Calculated properties

Q: What does LDA give for Ti₃HfO₈ (#10) (-1.5% biaxial strain in the (001) plane)?
A: The computed energy band gap is 2.01 eV.

Task: estimate the optB88-vdW result for MgCN₂ (#166).
Answer: average volume per atom 11.2 Å^3/atom

Task: estimate the MACE-MPA-0 (machine-learned potential) result for GaInPAs (#160) (remark: without LO-TO splitting).
Answer: highest Γ-point phonon frequency 328 1/cm

Task: estimate the r²SCAN result for AlIn₂As₂Sb (#44) (+2.4% uniaxial strain along [001], other dimensions held).
Answer: elastic strain energy 4.213 meV atom⁻¹ and tension-positive uniaxial stress 1.961 GPa